Computed values

Formula; Symmetry; Case; Method; Remark; Result
orthorhombic SrMgSn₂Se₄; Cmmm; ε_biax = +1.5% in the (100) plane; r2SCAN-L; -; atomic volume 26.9 Å3/atom
tetragonal Ti₂MnFeIr₂Al₂; P4̄m2; -; DFT (PBEsol); -; "cell parameter a 4.204 Å; lattice constant c 5.931 Å; density 10.22 g/cc; mean nearest-neighbour distance 2.570 Å"
monoclinic Cd₃Hg₂Se₂Te₃; Cm; -; MACE-MPA-0 (machine-learned potential); -; E_form -0.40 eV/atom
monoclinic La₂MnIr₂; C2/m; -; hybrid DFT (HSE06); doubtful: it includes the strain energy of another functional's geometry; E_form -0.63 eV/atom
Sc4CSeS2; Cmmm; -; DFT (PBEsol); -; calculated band gap 0.00 eV
Ti2Ru3Ni2Al3; P4mm; -; PET-OMat-S (machine-learned potential); -; "elastic constant C44 87.53 GPa; ν_VRH 0.272; polycrystalline longitudinal elastic wave velocity vl 6.483 km/s; transverse acoustic velocity vT in polycrystalline form 3.626 km/s; Debye temperature (elastic) 504.7 K"
monoclinic CrRu₂Rh₆; C2/m; ε_biax = +1.2% in the (001) plane; DFT (r2SCAN); -; "distance from rhodium to the furthest atom in its first coordination sphere 2.898 Å; strain along the (001) plane normal -0.735 %"
tetragonal LiNbIrAl; P4̄2m; -; WC; -; near-Fermi-level density of states (DOS, window half-width ≈ 0.4 eV) 0.254 states/eV per atom
SnGe3Se2Te2; R3m; -0.75% uniaxial strain along [1-100]; r2SCAN+rVV10; -; "cell parameter a 4.101 Å; lattice constant c 42.83 Å; density 5.958 g/cc; mean nearest-neighbour distance 2.765 Å; shortest bond length from Ge to its first coordination sphere 2.670 Å; distance from germanium to the furthest atom in its first coordination sphere 3.201 Å"
tetragonal La₂CuIrAs₂O₂; P4̄m2; ε_biax = -3% in the (001) plane; hybrid DFT (HSE06); -; calculated band gap 0.00 eV
CaBi2O6; P-31m; -; LAK; -; E_form -1.52 eV/atom
tetragonal Nb₂MnFeIr₂Al₂; P4̄m2; -; DFT (LDA); -; lowest zone-centre optic mode frequency (negative when imaginary) 111.3 cm^-1
MoCo6Ti5; Cmmm; -; DFT (PBEsol); -; E_form -0.30 eV/atom
tetragonal Fe₂PtAl₃; P4/mmm; under uniaxial strain of -1% in the [100] direction; DFT (r2SCAN); -; atomic volume 12.3 Å3/atom
rhombohedral Ru₃RhCo₃; R3m; -; DFT (r2SCAN); doubtful; E_form 0.16 eV/atom
trigonal Ti₄GeSe₁₀; P3̄m1; same cell size and shape as Ti₄SnSe₁₀; r2SCAN+D3(BJ); -; near-Fermi-level density of states (DOS, window half-width ≈ 0.4 eV) 0.265 states/eV per atom